Computed values

Calculations on a (110)-oriented tetragonal ordered Hf$_{0.5}$Zr$_{0.5}$Ga surface (I4$_{1}$md) (8.1-Å-thick slab) with hybrid DFT (HSE06) yield a work function of 4.43 eV.
Calculations on a two-dimensional (2D) nanosheet of monoclinic Bi$_{2}$Sb$_{4}$Se$_{3}$Te$_{6}$ (Cm) (layer count 1) with HSE06+D3(BJ) (remark: doubtful: it includes the strain energy of another functional's geometry) yield a formation energy of -0.11 eV/atom.
With r2SCAN+rVV10, we obtain for triclinic ordered Zn$_{0.5}$Cd$_{0.5}$Sn$_{0.5}$Ge$_{0.5}$As$_{2}$ (P1) (remark: doubtful: it includes the strain energy of another functional's geometry) an energy of mixing from ZnCdGe2As4 and ZnCdSn2As4 in the P1 structure of 6.996 meV/atom.
With DFT-PBEsol, we obtain for tetragonal V$_{7}$Sn (I4/mmm) a formation energy of -0.04 eV/atom.